Calculated properties

r²SCAN+rVV10 predicts that NH₂ on the clean rutile TiO₂(110) surface (coverage 0.87 × 10¹⁴ cm⁻², molecular state) (remark: not checked against measurements; depends on the slab's thickness) has an electronic adsorption energy ΔE_ads, exothermic negative of -1.26 eV.
RPBE predicts that the asymmetric 54.0° grain boundary (-2 -11 8)/(-4 -1 2) (Σ63) in CsCl-type NiAl (remark: not checked against measurements; may depend on the cell's size) has a grain boundary energy of 0.97 J/m^2.
rev-vdW-DF2 predicts that the activated complex for hydrogen diffusion into the (111) face of rhodium (the most weakly bound atom of an adsorbed layer of 14.2 H atoms/nm² (8 per cell), with the others left on the surface, between its most stable site up to 2.15 Å deep and that 2.15 to 4.3 Å deep) has a smaller of the two hydrogen normal-mode frequencies transverse to the reaction path with the host immobilized of 1616 cm^-1 and a higher of the two H vibrational frequencies perpendicular to the path (host atoms fixed) of 1620 cm^-1.
ωB97X-D3(BJ) predicts that gaseous MoBr2(CO)4 (name: dibromotetracarbonylmolybdenum) has a zero point energy (ZPE) of 0.927 eV.
r²SCAN + transition-state theory with r²SCAN vibrations predicts that an aluminum interstitial in HfAl in Cmcm, no. 63 (remark: this method missed its lab check on diffusion in compounds) has a base-10 logarithm of the b-axis defect diffusivity in cm²/s at 300 °C of -15.2.
HSE06 on r²SCAN geometries predicts that an O atom (bonded to 2 In and 2 Ga at 1.93 to 2.30 Å) in a-InGaZnO (In:Ga:Zn = 3:1:1) (pristine, quenched model 3) (remark: such values missed their lab check; a learned potential made the glass) has a C_Q(¹⁷O) of -2.15 MHz.
CCSD(T)//ωB97X-D3(BJ) gives the gas-phase dissociation ZnEtCl → ZnEt + Cl (remark: not checked against measurements) a bond dissociation energy (BDE) at 0 K of 4.70 eV.
LAK on r²SCAN geometries gives a Zn atom (bonded to 4 O; to 5 O without the defect; 2.39 Å from the defect) at an O vacancy (charge +2; the missing O was bonded to 2 In and 2 Zn; nearest metals Zn at 2.4 Å, In at 2.4 Å, In at 2.4 Å, Zn at 2.9 Å and Zn at 3.4 Å) in a-InGaZnO (In:Ga:Zn = 1:1:4) (remark: such values missed their lab check; a learned potential made the glass) a nuclear quadrupole coupling constant C_Q of ⁶⁷Zn of 15.6 MHz.